DFT results

Compound	Case	Theory	Remark	Result
cyclo[CH(SiI<sub>3</sub>)CHCHCHCH](ad) → C5H5(ad) + SiI<sub>3</sub>(ad) reaction on the Si termination of TiSi(210) (unit cell with b < c < a)	-	rev-vdW-DF2	not checked against measurements; an adsorbate has partly split	reaction energy at infinite separation of the adsorbed species -1.27 eV
bare amorphous Al<sub>2</sub>O<sub>3</sub> surface	ligand transfer O* + NbF5 → O-NbF4* + F*, which hands F to a top Al atom (originally bonded to 3 O), 1.11 nm² slab cell	rev-vdW-DF2//r2SCAN+rVV10	not checked against measurements; one patch of a glass that a learned potential made	energy of reaction, separated reactants to product -2.29 eV; reaction energy ΔE = E(product) − E(separated reactants), most favorable site found -2.86 eV
the reaction C2H4* + O* → CH2CH* + OH* on Rh(111)	-	RPBE//rev-vdW-DF2	not checked against measurements	reaction energy at infinite separation of the adsorbed species 0.42 eV
c-[C(CH(CH<sub>3</sub>)<sub>2</sub>)CH<sub>2</sub>CH<sub>2</sub>C(CH<sub>3</sub>)CHCH]* → c-[C(CH(CH<sub>3</sub>)<sub>2</sub>)CHCH<sub>2</sub>C(CH<sub>3</sub>)CHCH]* + H* on Ru(10-11)	-	optB88-vdW//rev-vdW-DF2	not checked against measurements	reaction energy at infinite separation of the adsorbed species -0.66 eV
*WCl<sub>2</sub> + *H → *WCl + *HCl on W(110)	-	rev-vdW-DF2	this method puts whole depositions too far uphill	reaction energy at infinite separation of the adsorbed species 2.45 eV
reaction AlH2(iPr-amd)* → AlH(iPr-amd)* + H* on Al/Ni-terminated NiAl(110)	iPr-amd: N,N'-diisopropylacetamidinate	RPBE//rev-vdW-DF2	this method puts whole depositions too far uphill	reaction energy at infinite separation of the adsorbed species -0.15 eV
the reaction Al(CH3CH(CH2)CH3)3Cl* → Al(CH3CH(CH2)CH3)3* + Cl* on Al-terminated θ-CuAl2(001)	-	r2SCAN+rVV10//rev-vdW-DF2	this method puts whole depositions too far uphill	reaction energy at infinite separation of the adsorbed species 0.06 eV
cyclo[CCH<sub>2</sub>CH<sub>2</sub>CHCHCH<sub>2</sub>CH<sub>2</sub>CH]* → cyclo[CCH<sub>2</sub>CH<sub>2</sub>CCHCH<sub>2</sub>CH<sub>2</sub>CH]* + H* on Ir(211)	-	rev-vdW-DF2	not checked against measurements	reaction energy at infinite separation of the adsorbed species -0.38 eV
MgF<sub>2</sub> (110)	ligand transfer F* + SiCl2(CH3)2 → Cl* + SiFCl(CH3)2, which hands Cl to a top Mg atom (originally bonded to 5 F), 1.58 nm² slab cell	HSE06-D3(BJ)//r2SCAN+rVV10	not checked against measurements; the ligand ends on another atom	energy change of reaction, separated reactants to products after desorption -0.15 eV; ΔE<sub>des</sub> of the gaseous product 0.85 eV
H-transfer step from adsorbed CHNC to the Co(0001) surface, CHNC* → CNC* + H*	-	rev-vdW-DF2	not checked against measurements	reaction energy at infinite separation of the adsorbed species 0.05 eV
reaction C2* → 2 C* on Si-terminated tetragonal WSi2(112)	-	r2SCAN+rVV10//rev-vdW-DF2	not checked against measurements; the surface itself rearranges	reaction energy at infinite separation of the adsorbed species 0.32 eV
AlH(CH<sub>3</sub>)<sub>2</sub>Cl* dissociation into AlH(CH<sub>3</sub>)Cl* and CH<sub>3</sub>* on the Al/Sc-terminated Al<sub>3</sub>Sc(111) surface	-	r2SCAN+rVV10//rev-vdW-DF2	this method puts whole depositions too far uphill	reaction energy at infinite separation of the adsorbed species -0.03 eV
a-Si<sub>2</sub>N<sub>2</sub>O with mixed termination (1.7 NH<sub>2</sub> + 3.4 OH + 3.4 NH per nm²)	reaction N-H* + BCl3 → N-BCl2* + HCl, in-plane cell area 1.18 nm²	ωB97M-V//r2SCAN+rVV10	not checked against measurements; its edge-sharing tetrahedra may be unusually reactive; one patch of a glass that a learned potential made; the slab has a lower form	ΔE<sub>r</sub> for non-interacting reactants going to non-interacting products -0.51 eV
reaction Hacac* → acac* + H* on Al/Co-terminated CoAl(110)	Hacac: acetylacetone (enol), acac: acetylacetonate	optB88-vdW//rev-vdW-DF2	not checked against measurements	reaction energy at infinite separation of the adsorbed species -0.99 eV
H-transfer step from adsorbed (CH<sub>3</sub>)<sub>3</sub>CNH<sub>2</sub> to the Mo(110) surface, (CH<sub>3</sub>)<sub>3</sub>CNH<sub>2</sub>* → CH<sub>3</sub>C(CH<sub>2</sub>)(CH<sub>3</sub>)NH<sub>2</sub>* + H*	-	rev-vdW-DF2	not checked against measurements	reaction energy at infinite separation of the adsorbed species -0.56 eV
bond scission in CNH* to give NH* and C* on the C49-TiSi<sub>2</sub>(021) slab terminated by Si atoms (bulk cell with a < c < b)	-	rev-vdW-DF2	not checked against measurements	reaction energy at infinite separation of the adsorbed species -1.28 eV
Ta(110) with 3.3 Cl per nm² on its terrace	etch step *TaCl + *Cl → TaCl2(g) (the Ta is an adatom, and takes Cl from the terrace), 1.23 nm² cell	RPBE//r2SCAN+rVV10	not checked against measurements; the open-shell product is less sure	reaction energy with the separated products as the final state 4.12 eV; ΔE<sub>des</sub> of the gaseous product 4.41 eV
amorphous HfO<sub>2</sub> film surface with an areal OH density of 6.7/nm²	reaction OH* + PhPO3H2 → C6H6O3P* + H2O (PhPO3H2 = phenylphosphonic acid), in-plane cell area 1.19 nm²	rev-vdW-DF2//r2SCAN+rVV10	not checked against measurements; one patch of a glass that a learned potential made; other bonds change too	ΔE<sub>r</sub> for non-interacting reactants going to non-interacting products 0.08 eV; energy required to desorb the gaseous product 1.98 eV
amorphous phase of ZrO<sub>2</sub>	reaction Zr-O + HCl → Zr-Cl + H-O of one molecule with one Zr-O bond, avg. over 3 typical bond sites	PBE0-D3(BJ) on r2SCAN+rVV10 geometries	the same calculation in r2SCAN+rVV10 missed its lab check on reaction energies; a learned potential made the glass; the search is unsure in glasses with a metal; many such bonds gave no path; at some sites the attacked bond doesn't fully break; at some sites it includes a lasting rearrangement of the glass	ΔE<sub>rxn</sub> (vs. free molecule + empty glass, negative = favourable) 0.86 eV
clean Si(001)-2×1, with one P atom in the nearest like top site that isn't bonded to the site	reaction AsH3(g) → AsH2* + H* (dissociative adsorption) at the two atoms of one dimer (bare Si and bare Si), 2.36 nm² cell	RPBE//r2SCAN+rVV10	not checked against measurements	product energy referenced to the separated reactants -1.94 eV
Cu<sub>2</sub>O(100) slab with 5.6 bridge-bonded OH per nm² (native Cu oxide model)	reaction [C4H12NSi]* + Ru(tmm)(CO)3 → [C4H12NSi]Ru(tmm)(CO)2* + CO (Ru(tmm)(CO)3 = tricarbonyl(trimethylenemethane)ruthenium) at a full inhibitor layer of bis(dimethylamino)dimethylsilane (bound by SiMe2(NMe2)2 + H* → SiC4H12N* + C2H7N; 1.4 per nm²), less one molecule per cell,, in-plane cell area 1.43 nm²	r2SCAN+rVV10	not checked against measurements	reaction energy from the separated reactants to the adsorbed products 0.50 eV; ΔE<sub>r</sub> for non-interacting reactants going to non-interacting products 0.88 eV
Si0.5Ge0.5(100)-(2×1), with one F on each dimer atom	etch step F(g) → F (on its neighbour Si), with none of the surface's bonds parted (the first reaction of F• near the Ge-Si back bond of (*Si)2(*SiF)GeF), at a site where one Si atom starts bonded to Si at 2.35, Ge at 2.39, Ge at 2.40, Ge at 2.40 Å, 1.22 nm² cell	rev-vdW-DF2//r2SCAN+rVV10	not checked against measurements; its electronic state is in doubt; one random arrangement of the alloy	energy of reaction, separated reactants to product -3.97 eV
H/Si(001)-(2×1) with unrebonded SB-type steps	reaction H* + H* → H2(g) (recombinative desorption) at two neighbouring atoms of a step's edge (Si-H and Si-H), in-plane supercell area 4.73 nm²	r2SCAN+rVV10	not checked against measurements	energy change of reaction, final state = separated products 2.28 eV
H-terminated Ge(001)-(2×1) under −3.0% in-plane strain	reaction H* + H* → H2(g) (recombinative desorption) at the two atoms of one dimer (Ge-H and Ge-H), in-plane supercell area 2.41 nm²	r2SCAN+rVV10	not checked against measurements	energy change of reaction, final state = separated products 1.39 eV; surface reaction energy excluding product desorption 1.33 eV; energy of desorption of the gaseous product 0.06 eV